First-principles data

We ran rev-vdW-DF2 on an ordered monolayer of the sulfonic acid C12H26O3S (R-SO3H → RSO3* + ½ H2, R = dodecyl) on pristine (111) facet of Ir (4.49 molecules per square nanometre, with 2 in the computational cell) (remark: this kind of calculation missed its lab check) and found that its monolayer height, measured from the uncoated surface's highest atom to the molecules' highest atom with H omitted is 15.2 angstrom.